Calculated properties

compound  symmetry  system  method  result
In6Ga2TeSe7  -  neutral Te-on-Ga antisite defect (TeGa) (next to 1 In, 1 Se and 2 Te) in a sheet, 32-site supercell  DFT-PBEsol  VBM depth below vacuum 5.19 eV
Sc3InAl4N8  Cm, monoclinic  -  HLE17  calculated widest band gap in the vicinity of the Fermi level 1.622 eV; calculated energy of the lowest unoccupied state relative to the highest occupied state 1.622 eV
K2Al2O3F2  C2/m  Ga substituting for Al, 25% Ga  hybrid DFT (HSE06)  calculated widest band gap in the vicinity of the Fermi level 5.542 eV; calculated energy of the lowest unoccupied state relative to the highest occupied state 5.542 eV
Cu5Ge  Cmmm, orthorhombic  -  r²SCAN+rVV10  DOS near EF (about ±0.4 eV) 0.307 states/eV per atom